orthorhombic IrRuLaAsP (C2221, No. 20) / HSE06 / DOS near EF (about ±0.4 eV): 0.335 states/eV per atom
tetragonal AgPt3La2Si4 (P-4m2, No. 115), neutral Si_Pt defect (5-fold site), 40-atom simulation cell / HSE06 / DOS near EF (about ±0.4 eV): 0.310 states/eV per atom
orthorhombic Mo5NbTi (Fmm2, No. 42), Cr_Mo defect (site 4 of 5), dopant: Cr, 20% / HLE17 / DOS near EF (about ±0.4 eV): 1.014 states/eV per atom
tetragonal NpSi3 (P4/mmm, No. 123), neutral V_Si defect (site 2 of 2), 32-atom simulation cell / MS1 / DOS near EF (about ±0.4 eV): 1.210 states/eV per atom / spin polarization around the Fermi energy: 1.06 % / largest atomic spin magnetic moment: 2.704 μ_B
orthorhombic IrTi2CaO8 (Cmmm, No. 65), neutral V_O defect (next to 2 Ti), 24-atom simulation cell / OFR2 / DOS near EF (about ±0.4 eV): 0.414 states/eV per atom
cubic Ti2C, La_Ti defect, sublattice concentration 1/32 / r2SCAN+SOC / DOS near EF (about ±0.4 eV): 0.521 states/eV per atom
hexagonal Ni3Mn (P63/mmc, No. 194), Fe_Mn defect, sublattice concentration 1/6 / GGA-PBEsol / DOS near EF (about ±0.4 eV): 1.193 states/eV per atom / spin polarization around the Fermi energy: 7.32 % / total magnetization of the cell: 27.88 μ_B / largest atomic spin magnetic moment: 3.018 μ_B
orthorhombic Bi3Sc10Sb5Te2 (Amm2, No. 38) / r²SCAN / DOS near EF (about ±0.4 eV): 0.314 states/eV per atom / mixing enthalpy with respect to I4/mmm Sc5Bi4Te and I4/mmm Sc5Sb4Te: 1.851 meV/atom
triclinic MoVTa4C4 (P-1, No. 2) / BLYP / DOS near EF (about ±0.4 eV): 0.571 states/eV per atom
Sc3ZrSn2 (P-4m2), neutral Sc-on-Zr antisite, 24-atom cell / vdW-DF-C09 / DOS near EF (about ±0.4 eV): 0.891 states/eV per atom
monoclinic Sn5Ge7 (P2, No. 3), neutral V_Ge defect (site 4 of 4), 24-atom simulation cell / vdW-DF-C09 / DOS near EF (about ±0.4 eV): 0.262 states/eV per atom
trigonal AuPd2Se3 (P-3m1, No. 164) / rev-vdW-DF2 / DOS near EF (about ±0.4 eV): 0.366 states/eV per atom
tetragonal Sn3Ru4Sc (I4/mmm, No. 139), As_Sn defect (site 2 of 2), sublattice concentration 1/12 / LDA / DOS near EF (about ±0.4 eV): 0.299 states/eV per atom
trigonal Ti6CO2 (P-31m, No. 162), N_O defect, sublattice concentration 1/6 / GGA-PBEsol / DOS near EF (about ±0.4 eV): 0.840 states/eV per atom
monoclinic MoTa2Zr2C5 (C2/m, No. 12), neutral C_i defect, 30-atom simulation cell / HSE03 / DOS near EF (about ±0.4 eV): 0.275 states/eV per atom
hexagonal Ni3Sc3Mg2 (P63/mcm, No. 193) / r²SCAN / DOS near EF (about ±0.4 eV): 0.756 states/eV per atom
tetragonal Mo5WTa (I4mm, No. 107), neutral Ta_Mo defect (site 5 of 5), 35-atom simulation cell / r²SCAN / DOS near EF (about ±0.4 eV): 0.448 states/eV per atom
ThCr2Si2-type Ru2BaAs2, Zn_As defect, dopant: Zn, 10% / r²SCAN / DOS near EF (about ±0.4 eV): 0.443 states/eV per atom
orthorhombic AlInBSb3 (Imm2, No. 44), neutral V_In defect, 30-atom simulation cell / OFR2 / DOS near EF (about ±0.4 eV): 0.202 states/eV per atom
monoclinic WTa6C7 (C2/m, No. 12), neutral V_W defect, 56-atom simulation cell / TASK / DOS near EF (about ±0.4 eV): 0.273 states/eV per atom
orthorhombic Ni2KSb2P2 (Immm, No. 71) / optB88-vdW / DOS near EF (about ±0.4 eV): 0.492 states/eV per atom
Ni7B3 (P63mc), neutral C interstitial, 40-atom cell / r²SCAN / DOS near EF (about ±0.4 eV): 0.508 states/eV per atom
HfTiIr4Zn2 (P4/mmm) / vdW-DF-cx (remark: doubtful) / DOS near EF (about ±0.4 eV): 0.211 states/eV per atom
Y3Au2Ag3 (P31m) / mBEEF / DOS near EF (about ±0.4 eV): 0.594 states/eV per atom